| compound | symmetry | case | functional | enthalpy of formation [eV/atom] | experiment |
|---|---|---|---|---|---|
| monoclinic CsBiO$_{2}$ | C2/c, No. 15 | - | r2SCAN+rVV10 | -1.5 | - |
| triclinic Sr$_{7}$PdSc$_{16}$Se$_{32}$ | P$\bar{1}$, No. 2 | - | HSEsol | -2.0 | - |
| RbZr4Cl5 | P21/m | - | r2SCAN+rVV10 | -1.7 | - |
| Cs6Li5AlAs2Te2Se2 | Ibam | - | r2SCAN+rVV10 | -1.1 | - |
| Nb2SiB2 | Pmmn | - | DFT (PBEsol) | -0.8 | - |
| monoclinic Cu$_{2}$Ti$_{4}$O$_{9}$ | C2/m, No. 12 | - | r2SCAN+U | -2.7 | - |
| ZrNb7In20 | Cmcm | - | DFT (r2SCAN) | -0.2 | - |
| hexagonal La$_{23}$Pt$_{7}$Cd$_{4}$ | P6$_{3}$mc, No. 186 | - | DFT (r2SCAN) | -0.7 | - |
| cubic BaCuAl | P2$_{1}$3, No. 198 | - | DFT (r2SCAN) | -0.2 | - |
| tetragonal Ta$_{15}$V$_{2}$In$_{2}$ | P4/mmm, No. 123 | - | DFT (r2SCAN) | 0.0 | - |
| trigonal Pb$_{2}$Hf$_{2}$Ge$_{11}$O$_{30}$ | P$\bar{3}$1m, No. 162 | - | r2SCAN+rVV10 | -2.0 | - |
| Zr2N2Po | P21/m | no spin | DFT (r2SCAN) | -1.5 | - |
| orthorhombic Ba$_{3}$Tb$_{2}$O$_{4}$(O$_{2}$)$_{2}$ | Cmce, No. 64 | - | DFT (r2SCAN) | -2.8 | - |
| orthorhombic Mg$_{3}$In$_{4}$ | Cmmm, No. 65 | - | r2SCAN+rVV10 | -0.1 | - |
| hexagonal Zr$_{2}$Sn | P6$_{3}$/mmc, No. 194 | - | DFT (r2SCAN) | -0.5 | - |
| monoclinic Fe$_{2}$O$_{3}$ | C2/m, No. 12 | - | r2SCAN+U | -1.7 | Fe2O3 (R-3c): formation enthalpy = -825 kJ/mol (dehydrated at 400 C) |
| SrCa2GeI2 | C2/m | - | r2SCAN+rVV10 | -1.3 | - |
| CsTaTeO6 | Imma | - | DFT (r2SCAN) | -2.2 | - |
| triclinic LiScHf$_{4}$Zr$_{15}$O$_{39}$ | P1, No. 1 | - | DFT (r2SCAN) | -3.7 | - |
| Ti2Mn2Pd3Bi | P4/nmm | - | DFT (r2SCAN) | -0.4 | - |
| NiGeSi3B28As30 | Cm | - | DFT (r2SCAN) | -0.1 | - |
| tetragonal Sr$_{5}$Ge$_{3}$ | P4/ncc, No. 130 | - | DFT (r2SCAN) | -0.7 | - |
| Hf11Ti35VSi | Pm | - | DFT (r2SCAN) | 0.0 | - |
| rhombohedral Zn$_{2}$Rh$_{3}$O$_{8}$ | R$\bar{3}$m, No. 166 | - | DFT (r2SCAN) | -1.1 | - |
| tetragonal SrNi$_{2}$P$_{4}$ | I4/mmm, No. 139 | - | DFT (r2SCAN) | -0.7 | - |
| trigonal InSnNb$_{2}$S$_{4}$ | P3m1, No. 156 | - | r2SCAN+rVV10 | -1.0 | - |
| cubic Hf$_{6}$Os$_{7}$Ga$_{16}$ | Fm$\bar{3}$m, No. 225 | - | DFT (r2SCAN) | -0.3 | - |
| Ag7MnGaSn3Te4Se8 | P1 | - | r2SCAN+rVV10 | -0.3 | - |
| Mg5Sc2O8 | Immm | - | DFT (r2SCAN) | -3.1 | - |
| rhombohedral NaTcO$_{2}$ | R$\bar{3}$m, No. 166 | - | DFT (r2SCAN) | -1.5 | - |
| monoclinic Sr$_{7}$Ag$_{24}$BeF$_{48}$ | Cm, No. 8 | - | DFT (r2SCAN) | -2.0 | - |
| orthorhombic LaAl$_{2}$As$_{3}$ | Cmc2$_{1}$, No. 36 | - | DFT (r2SCAN) | -0.8 | - |